Computed values

Q: What does r2SCAN+rVV10 give for InZn3 in P6_3/mmc?
A: The total magnetic moment per atom is 0.00 μB per atom.

Q: What does r²SCAN give for Ir2Os4Hf3Sc3 in P-3m1?
A: The total magnetic moment per atom is 0.00 μB per atom.

Task: estimate the r²SCAN result for Al3Mg in R-3m.
Answer: total magnetic moment per atom 0.00 μB per atom

Task: estimate the r²SCAN result for HfGeBr4Cl2 in Cm.
Answer: total magnetic moment per atom 0.00 μB per atom

Task: estimate the r²SCAN result for V2NbSi in Ama2.
Answer: total magnetic moment per atom 0.23 μB per atom

Task: estimate the HSE06 result for Al2Ca3Sb4 in Pnnm.
Answer: total magnetic moment per atom 0.00 μB per atom

Task: estimate the r2SCAN+rVV10 result for CdIn2SnP4 in I-42m.
Answer: total magnetic moment per atom 0.00 μB per atom

Q: What does r²SCAN give for Mg4RhPt in I422?
A: The total magnetic moment per atom is 0.00 μB per atom.

Task: estimate the r2SCAN+rVV10 result for BPH4 in Pmma.
Answer: total magnetic moment per atom 0.00 μB per atom

Q: What does r2SCAN+rVV10 give for AlAsS in P2_13?
A: The total magnetic moment per atom is 0.00 μB per atom.

Q: What does r2SCAN+rVV10 give for Ag3YTe3 in R3m?
A: The total magnetic moment per atom is 0.00 μB per atom.

Task: estimate the HSE06 result for PbZnO2 in Cmcm.
Answer: total magnetic moment per atom 0.00 μB per atom

Task: estimate the LDA result for PdBeSi in P4/nmm.
Answer: total magnetic moment per atom 0.00 μB per atom

Q: What does r²SCAN give for Re2GeSi in P-6m2?
A: The total magnetic moment per atom is 0.00 μB per atom.

Task: estimate the r2SCAN+rVV10 result for CuSbSe in Pnma.
Answer: total magnetic moment per atom 0.00 μB per atom

Q: What does r2SCAN+rVV10 give for ordered Sb2Se1.5S1.5 in P2_1/m?
A: The total magnetic moment per atom is 0.00 μB per atom.